Ta2AgO6 (P-1) / PET-OMat-S (machine-learned potential) / cell volume per atom 13.8 Å³/atom
In9SnBi2 (P4/mmm), +1% biaxial strain in the (001) plane / r2SCAN / cell volume per atom 28.1 Å³/atom
CuRh₂Se₄ (No. 227), -1.5% biaxial strain in the (100) plane / MACE-MPA-0 (machine-learned potential) / cell volume per atom 19.9 Å³/atom
YCoGe (No. 194) / LDA / cell volume per atom 16.9 Å³/atom
Sc₄Pd₄SnPb (No. 83) / MACE-MPA-0 (machine-learned potential) / cell volume per atom 19.7 Å³/atom
Zn2Al2S2Se3 (P-3m1) / rev-vdW-DF2 / cell volume per atom 21.4 Å³/atom
MgNbFeAl (F-43m) / HSE06 / cell volume per atom 14.1 Å³/atom
RbBiS2 (R3m) / WC / cell volume per atom 28.1 Å³/atom